| Crystal | Symmetry | System | Theory | Remark | Result | expt. |
|---|---|---|---|---|---|---|
| InGaAlBAs2N2 | P1 | - | DFT (PBEsol) | - | elastic Debye temperature 360.9 K | - |
| SrCaAl4Pt2Pb2 | Amm2 | - | DFT (r2SCAN) | - | theoretical band gap 0.00 eV | - |
| Rb2GeSeTe | P21/m | - | DFT (PBEsol) | doubtful | static dielectric constant 11.5 | - |
| Na3Br2Cl | Cmcm | - | DFT (LDA) | - | hole mass (harmonic mean over directions) 1.235 m_e | - |
| NbIrLi | P-62m | - | DFT (PBEsol) | - | shear modulus (Hill average) 56.18 GPa; Young's modulus (Hill average) 152.6 GPa; elastic constant C11 271.7 GPa; elastic constant C12 137.7 GPa; elastic constant C13 118.5 GPa; elastic constant C33 320.5 GPa | - |
| In5N3Sb2 | R-3m | - | hybrid DFT (HSE06) | - | theoretical band gap 0.00 eV | - |
| ScIn2AlN4 | Cmmm | at 4.5 GPa | hybrid DFT (HSE06) | - | theoretical band gap 2.40 eV | - |
| Mg2CuAl | Amm2 | - | vdW-DF3-opt2 | - | volume 17.5 Å³ per atom | - |
| Sr4Ir4TlCdSi2 | I4mm | - | DFT (r2SCAN) | - | lowest optical phonon at the zone centre (negative if imaginary) 52.09 cm⁻¹ | - |
| Rh3In | Pm-3m | - | vdW-DF | - | volume 16.4 Å³ per atom | - |
| MgSiO3 | R32 | - | PBEsol+D3(BJ) | - | theoretical band gap 5.09 eV | MgSiO3 (enstatite, Pbca): band gap 8.8 eV (300 K, normal-incidence specular reflectance) |
| MgCdZn2S4 | P-42m | -2% biaxial strain in the (001) plane | DD-r²SCANH | - | theoretical smallest direct gap 3.813 eV | - |